{"formula": "polar orthorhombic hafnia", "sg": "Pca2₁, no. 29", "case": "complex formed by a zirconium substitutional on hafnium and a silicon substitutional on hafnium, charge +1, spin 1/2, about C1 symmetry, nucleus: Hf with 7 O at 2.10 to 2.24 Å, 3.62 Å from the atom with the most spin", "xc": "r2SCAN on HSE06 geometries", "remark": "the electron may be partly the host's own", "∫(ρ↑ − ρ↓) dV over the atom's Voronoi cell [electrons]": -0.002}
{"formula": "4H-silicon carbide", "case": "silver substitutional on silicon, 4H polytype, charge +1, spin 1, on the hexagonal site of Si, about C1 symmetry, nucleus: Ag with 4 C at 2.12 to 2.15 Å, part of the defect, 2.14 Å from the atom with the most spin", "xc": "PBEsol on HSE06 geometries", "∫(ρ↑ − ρ↓) dV over the atom's Voronoi cell [electrons]": 0.296}